First-principles data

PET-OMat-S (machine-learned potential) predicts that YNiAl4Si2 [R-3m] has an elastic constant C44 of 50.45 GPa, a Poisson's ratio (Hill average) of 0.263, a longitudinal speed of sound in a polycrystal of 6.380 km/s, a transverse speed of sound in a polycrystal of 3.619 km/s and an elastic Debye temperature of 454.9 K.

PET-OMat-S (machine-learned potential) predicts that Ti2Co3Ni2Al3 [P4mm] has an elastic constant C44 of 84.57 GPa, a Poisson's ratio (Hill average) of 0.340, a longitudinal speed of sound in a polycrystal of 6.110 km/s, a transverse speed of sound in a polycrystal of 3.005 km/s and an elastic Debye temperature of 433.8 K.

MACE-MPA-0 (machine-learned potential) predicts that CaTl2Bi2 [P63/mmc] has an elastic constant C44 of 4.28 GPa, a Poisson's ratio (Hill average) of 0.364, a longitudinal speed of sound in a polycrystal of 1.937 km/s, a transverse speed of sound in a polycrystal of 0.897 km/s and an elastic Debye temperature of 89.54 K.

MACE-MPA-0 (machine-learned potential) predicts that Sn<sub>3</sub>Ge<sub>12</sub>Pb [P3m1, trigonal] has an elastic constant C44 of 23.35 GPa, a Poisson's ratio (Hill average) of 0.301, a longitudinal speed of sound in a polycrystal of 4.062 km/s, a transverse speed of sound in a polycrystal of 2.165 km/s and an elastic Debye temperature of 241.3 K.

DFT (PBEsol) predicts that CuInSn [F-43m, cubic] has an elastic constant C44 of 22.73 GPa, a Poisson's ratio (Hill average) of 0.345, a longitudinal speed of sound in a polycrystal of 3.703 km/s, a transverse speed of sound in a polycrystal of 1.803 km/s and an elastic Debye temperature of 218.6 K.

PET-OMat-S (machine-learned potential) gives FeCu<sub>2</sub>Al<sub>4</sub> [R-3m, rhombohedral] (R-3m atomic arrangement with 50% mixed pairs) an elastic constant C44 of 41.19 GPa, a highest zone-centre vibration of the computed cell of 361.7 cm⁻¹, an energy relative to the R-3m order with 100% unlike pairs of 60.14 meV/atom, a Poisson's ratio (Hill average) of 0.313, a longitudinal speed of sound in a polycrystal of 5.945 km/s and a transverse speed of sound in a polycrystal of 3.103 km/s.

MACE-MPA-0 (machine-learned potential) predicts that MgYAg<sub>2</sub> [P6<sub>3</sub>/mmc, hexagonal] has an elastic constant C44 of 28.36 GPa, a Poisson's ratio (Hill average) of 0.304, a longitudinal speed of sound in a polycrystal of 4.097 km/s, a transverse speed of sound in a polycrystal of 2.174 km/s and an elastic Debye temperature of 256.8 K.

SevenNet-0 (machine-learned potential) predicts that PdAuSn<sub>6</sub> [R-3, rhombohedral] has an elastic constant C44 of 9.99 GPa, a Poisson's ratio (Hill average) of 0.427, a longitudinal speed of sound in a polycrystal of 2.857 km/s, a transverse speed of sound in a polycrystal of 1.019 km/s and an elastic Debye temperature of 116.9 K.